First-principles data

## cubic CsSnI3
r2SCAN+rVV10 shifted to the HSE06 gap results
zero-frequency electronic refractive index: 2.93
electronic part of the relative permittivity (εel): 8.59
index of refraction n for 589 nm light: 2.77
direct optical absorption onset E_onset at 1 μm⁻¹: 0.55 eV
computed optical absorption onset relative to Eg: 0.06 eV
direct optical absorption onset E_onset at 10 μm⁻¹: 1.54 eV

## Rb2CaZnAs2 (Ibam, orthorhombic)
r2SCAN+rVV10 shifted to the HSE06 gap results
zero-frequency electronic refractive index: 2.64
electronic part of the relative permittivity (εel): 6.98
index of refraction n for 589 nm light: 3.20
optical birefringence (λ → ∞): 0.174
birefringence at 589 nm: 0.161
direct optical absorption onset E_onset at 1 μm⁻¹: 1.87 eV

## layered Cs3Sb2I9
r2SCAN+rVV10 shifted to the HSE06 gap results
zero-frequency electronic refractive index: 2.47
electronic part of the relative permittivity (εel): 6.12
index of refraction n for 589 nm light: 3.24
optical birefringence (λ → ∞): 0.012
birefringence at 589 nm: 0.080
direct optical absorption onset E_onset at 1 μm⁻¹: 1.93 eV

## C16H12 (P21/c, monoclinic)
r2SCAN+rVV10 shifted to the HSE06 gap results
zero-frequency electronic refractive index: 1.94
electronic part of the relative permittivity (εel): 3.75
index of refraction n for 589 nm light: 2.06
optical birefringence (λ → ∞): 0.593
birefringence at 589 nm: 0.805
direct optical absorption onset E_onset at 1 μm⁻¹: 3.51 eV